Task: estimate the DFT (PBEsol) result for ScZr4 (space group I4/m, No. 87).
Answer: volume 22 Å³ per atom

Q: What does DFT (PBEsol) give for LaPtCuGa (space group R3m)?
A: The elastic constant C13 is 62.04 GPa, the elastic constant C33 is 119.0 GPa, the elastic constant C44 is 19.41 GPa, the Drude plasma energy (mean over directions) is 4.892 eV, the Drude plasma energy (in the basal plane) is 5.512 eV and the Drude plasma energy (along c) is 3.323 eV.

Q: What does DFT-LDA give for AgMn2InTe4 (space group I-42m, No. 121) (+0.75% isotropic strain within the (001) plane)?
A: The net magnetic moment is 0.0 μB per atom.

Q: What does r2SCAN+SOC give for NaLi2AsBr6 (space group R-3, No. 148)?
A: The volume is 27 Å³ per atom.